{"formula": "BuOH adsorbed on bare W(110)", "case": "coverage 0.88 per nm², intact", "xc": "r2SCAN+rVV10", "shortest O_ads–W_surf bond distance [Å]": 2.20, "maximum change in C–O bond length upon adsorption [Å]": 0.031, "maximum change in C–H bond length upon adsorption [Å]": 0.011}
{"formula": "atomic O adsorbed on bare monoclinic WO3(001)", "case": "coverage 0.92 per nm²", "xc": "r2SCAN+rVV10", "shortest O_ads–W_surf bond distance [Å]": 1.89, "shortest O(ads)–O(surf) bond [Å]": 1.44}